DFT results

Within r2SCAN+rVV10, Tl2ReF6 [Fm-3m, No. 225] is found to have a ρ_calc of 7.68 g/cm³, an E_hull (compound itself excluded from the hull) of 35 meV/atom and an atomisation energy per atom of 4.22 eV atom⁻¹.

Within r2SCAN+rVV10, cesium tetrathiotungstate [Cmc2_1, No. 36] is found to have a formation energy of -1.18 eV atom⁻¹.

Within r2SCAN, MnPd3S4 [P-43n, No. 218] is found to have a total magnetic moment per atom of 0.00 μB/atom.

CsAgF4 [C2/m] was studied in AFQMC on cohesion (with the RPA's size correction), where its atomisation energy per atom calculated with AFQMC equals 2.89 eV atom⁻¹ and its correlation share of E_coh equals 50 %.

Within HSE06, AgCl2 [P42/m] is found to have a formation energy of -0.35 eV atom⁻¹.

Within r2SCAN, MnFeSn [P4/nmm] is found to have a total magnetic moment per atom of 2.24 μB/atom.

Within r2SCAN, Ta6CN2 [P-31m, No. 162] is found to have a ρ_calc of 15.46 g/cm³, an E_hull (compound itself excluded from the hull) of 13 meV/atom, an atomisation energy per atom of 8.12 eV atom⁻¹ and a total DOS at the Fermi energy of 0.30 per eV per atom.

Within r2SCAN, Y7Ni2B4C7 [I4/mmm] is found to have a formation energy of -0.60 eV atom⁻¹.